Simulation summary

At the DLPNO-CCSD(T)/CBS//B3LYP-D4 plus ωB97M-V/SMD solvation level, aqueous H2O2–F⁻ oxidation of the Si–Si bond of SiF3–SiH3 as a molecular model of silicon (3 additional explicit water molecules, 1 M preassociated etchant, stepwise oxidation) (remark: this method missed its lab check) shows an effective activation Gibbs energy at 25 °C (maximum rise above the lowest preceding minimum, reactants included) of 68.1 kJ/mol and a log10 of the pseudo-first-order Eyring rate constant per bond in s⁻¹ at 25 °C and 1 mol/L preassociated etchant of 0.9.

At the ωB97M-V/SMD//B3LYP-D4 level, Si–H bond cleavage in SiH2(OH)-H by F⁻ in aqueous solution (3 added explicit waters, c(etchant) = 1 mol/L, along the associative path) (remark: this method missed its lab check) shows an effective activation Gibbs energy at 25 °C (maximum rise above the lowest preceding minimum, reactants included) of 85.5 kJ/mol, a log10 of the reaction rate per bond in 1/s from the Eyring equation at 25 °C with 1 M etchant of -2.2 and a decimal logarithm of the second-order Eyring rate coefficient per bond in dm³ mol⁻¹ s⁻¹ at 25 °C and infinite dilution of -2.2.